{"formula": "gas-phase reaction SiI(NMe2)3 → SiI(NMe2)2 + NMe2", "xc": "PBE0-D3(BJ)", "Si-N distance to the leaving ligand in the reactant [Å]": 1.702, "total Wiberg-Mayer bond order to the leaving ligand": 0.86, "relaxed force constant of the bond that breaks [N/m]": 428, "Bader charge on the leaving ligand in the reactant [e]": -0.77, "electronic dissociation energy to unrelaxed fragments [kJ/mol]": 400}